With r2SCAN ΔSCF on r2SCAN+rVV10 geometries, we obtain for a surface Co atom (bonded to H and 9 Co, and to Si of the adsorbate; 0.1 Å above the adsorbate-free surface's top heavy atom; one of 6 alike) beside reacted trisilylamine (split into H8NSi3 (on Co) and H (on Co)) on bare Co(0001) (coverage 1.19 per nm²) (remark: its lab check passed, but had no case like this; other products may be lower; about the mean of a spin-split line) a ΔE_B(Co 2p3/2) relative to the substrate line of 0.07 eV, a Co 2p3/2 core-level shift excluding final-state screening, relative to the same line of the substrate of -0.10 eV and a Co 2p3/2 final-state shift vs. the substrate line of 0.17 eV.